{"formula": "Ba3CsSi4", "sg": "P21/m, no. 11", "xc": "r²SCAN+rVV10", "surface energy γ of the lowest-energy face in its most stable termination [J/m2]": 0.22}
{"formula": "InBa2Sb2F", "sg": "P42/mcm, no. 132", "xc": "r²SCAN+rVV10", "magnetization M [μB per atom]": 0.0}
{"formula": "MgS (magnesium sulfide)", "sg": "P63/mmc, no. 194", "case": "(10-10) surface", "xc": "DFT (r2SCAN)", "ionization energy [eV]": 6.1}
{"formula": "WAcN3", "sg": "P4mm, no. 99", "xc": "hybrid DFT (HSE06)", "D_calc [g/cc]": 11.24, "energy relative to competing phases [meV atom⁻¹]": 19}
{"formula": "Al8Cu6PbCaO24", "sg": "Pm-3, no. 200", "xc": "DFT (r2SCAN)", "cell volume per atom [Å3/atom]": 9}
{"formula": "CdPt2Ti", "sg": "I4/mmm, no. 139", "case": "(001) surface", "xc": "DFT (r2SCAN)", "γ_surf [J/m2]": 1.6}
{"formula": "Li6O(AsO4)Cl", "sg": "F-43m", "xc": "DFT (r2SCAN)", "formation enthalpy [eV atom⁻¹]": -2.0}
{"formula": "Zn3In3As4Te2", "sg": "P-4m2", "xc": "r²SCAN+rVV10", "D_calc [g/cc]": 5.63, "energy relative to competing phases [meV atom⁻¹]": 43, "cohesive energy per atom [eV atom⁻¹]": 2.87, "density of states at the Fermi energy [per eV per atom]": 0.28}